Computed values

We ran DFT (LDA) on KInMoWO<sub>8</sub> [P3m1] and found that its average electronic part of the relative permittivity is 3.034, its zero-frequency electronic refractive index (directional average) is 1.742 and its birefringence (n<sub>e</sub> − n<sub>o</sub>) is -0.052.
We ran DFT (PBEsol) on Ni<sub>2</sub>AuSn<sub>2</sub> [P3m1] (at 3 GPa) and found that its DOS within ~0.2 eV of E<sub>F</sub> is 0.396 states/eV per atom.
We ran hybrid DFT (HSE06) on Cs<sub>2</sub>InP [Amm2] and found that its V/N is 42.4 Å³/atom.
We ran r²SCAN+D3(BJ) on NbTe<sub>2</sub>Br<sub>2</sub> [P-1] (remark: without LO-TO splitting) and found that its top zone-centre optical mode is 267 cm⁻¹.
We ran DFT (PBEsol) on Zn<sub>3</sub>NCl<sub>2</sub>I [Pm] and found that its E<sub>f</sub> is -0.65 eV atom⁻¹.
We ran MS-B86bl on CrIr<sub>2</sub> [Fmmm] and found that its V/N is 13.1 Å³/atom.
When MnAl12 [Im-3] is calculated with DFT (PBEsol), the DOS within ~0.4 eV of E<sub>F</sub> is 0.296 states/eV per atom.
We ran hybrid DFT (HSE06) on Rb<sub>2</sub>KTlBr<sub>4</sub> [P2/m] and found that its E<sub>f</sub> is -1.69 eV atom⁻¹.
When ZnAt2 [P42/nmc] is calculated with DFT (PBEsol), the conduction-band effective mass is 0.14 m0.
When Fr2AsOCl4F [I4mm] is calculated with DFT (PBEsol) (remark: doubtful: two programs disagree under PBEsol), the conduction-band effective mass is 0.82 m0.
When Ta<sub>2</sub>WAl<sub>3</sub> [R-3m] is calculated with DFT (PBEsol), the C<sub>33</sub> is 336.1 GPa, the C<sub>44</sub> is 125.2 GPa, the ħω_p (directional average) is 3.812 eV, the unscreened plasma energy in the basal plane is 3.842 eV, the intraband plasma frequency ω<sub>p</sub> (E ∥ c) is 3.751 eV and the direction-averaged resistivity scaling figure of merit (ρ<sub>0λ</sub>) is 13.27 10⁻¹⁶ Ω m².
We ran DFT (PBEsol) on Cs2K2Mg4Sb3As [I4mm] and found that its B<sub>0</sub> is 20 GPa.
We ran DFT (LDA) on MnAu<sub>2</sub>Ga [Fm-3m] (+2.4% uniaxial strain along [110]) and found that its DOS within ~0.2 eV of E<sub>F</sub> is 0.430 states/eV per atom, its average v<sub>F</sub> is 7.238 10⁵ m/s, its electron spin polarization in an energy window around E<sub>F</sub> is -15.52 % and its maximum local spin moment is 3.679 μB.
When Ca<sub>2</sub>Al<sub>2</sub>Se<sub>5</sub> [Ima2] is calculated with DFT (PBEsol) (remark: without LO-TO splitting), the top zone-centre optical mode is 363 cm⁻¹.
When RbMgSbI6 [P312] (at 2 GPa) is calculated with DFT (r2SCAN), the V/N is 40.4 Å³/atom.
When ZrPtS<sub>3</sub>Te [P3m1] (on the lattice of ZrHfS3Te) is calculated with DFT (LDA), the DOS within ~0.2 eV of E<sub>F</sub> is 0.206 states/eV per atom.